HISS predicts that a hexagonal Laves phase Be2Re(10-10) slab (3.8 Å film) has a WF of 4.76 eV.
GGA-PBEsol gives a BaAl2Sn2(100) slab in I4/mmm, no. 139 (7.0 Å film) a WF of 3.65 eV.
HISS gives an Y3Ge2(100) slab in P4/mbm, no. 127 (3.8 Å film) a WF of 3.18 eV.
GGA-PBEsol predicts that a RuNbO4(110) slab in I41md, no. 109 (7.2 Å film) (remark: doubtful) has a WF of 6.19 eV.
r²SCAN gives a CaPd2Sn(10-10) slab in P63/mmc, no. 194 (11.8 Å film) a WF of 3.47 eV.
AM05 predicts that a (110) film of WNi2 (about 11 Å thick ({111} on the underlying cubic axes)) has a WF of 4.83 eV.
vdW-DF2 gives a two-dimensional structure of MoReS3Te in Pm, no. 6 (2 layers) (remark: doubtful) a WF of 4.15 eV.
HSE gives a HfZrAsP(11-20) slab in P-6m2, no. 187 (9.2 Å film) a WF of 3.87 eV.
r²SCAN predicts that a TiNb2Mn3(110) slab in P4/mmm, no. 123 (8.5 Å film) (remark: doubtful) has a WF of 4.54 eV.
vdW-DF3-opt1 predicts that a MgRh2Al(110) slab in P4/mmm, no. 123 (10.6 Å film) has a WF of 4.63 eV.
r²SCAN gives the (311) surface of L12 NbRu3 in Pm-3m (5.8 Å film) a WF of 4.27 eV.
GGA-PBEsol gives an AuCuZn2(100) slab in Pmmn, no. 59 (11.0 Å film) a WF of 4.80 eV.
revTPSS gives a SrMg2Ir2(100) slab in I4/mmm, no. 139 (13.1 Å film) a WF of 3.70 eV.
GGA-PBEsol predicts that a Ti2TaNi2Al5(101) slab in P4/mbm, no. 127 (3.6 Å film) has a WF of 4.04 eV.
GGA-PBEsol gives the (001) surface of TiAl in I41/amd (13.1 Å film) a WF of 4.20 eV.
r²SCAN predicts that a Ru5PdGa6(001) slab in Immm, no. 71 (6.4 Å film) has a WF of 4.78 eV.
HSE12s predicts that a Fe5Sn(010) slab in C2/m, no. 12 (8.2 Å film) has a WF of 4.25 eV.
TM gives the (110) surface of ScZrRh2 in Fm-3m (11.4 Å film) a WF of 4.09 eV.
r²SCAN predicts that a PtGaS(001) slab in P21, no. 4 (8.4 Å film) (remark: doubtful) has a WF of 5.02 eV.
GGA-PBEsol predicts that a ZrNbAlC(10-10) slab in P-3m1, no. 164 (8.3 Å film) has a WF of 3.94 eV.
HSEsol+SOC gives a MoRuGe(11-20) slab in P-6m2, no. 187 (4.2 Å film) a WF of 4.59 eV.
HSE gives a Hf2NbCN2(100) slab in I4mm, no. 107 (9.5 Å film) a WF of 3.20 eV.
r2SCAN+rVV10 predicts that a Hf2Ni4ZnAl(10-10) slab in P-3m1, no. 164 (3.5 Å film) has a WF of 3.81 eV.
GGA-PBEsol predicts that a LaPtPdIn(10-10) slab in P63mc, no. 186 (4.0 Å film) has a WF of 3.26 eV.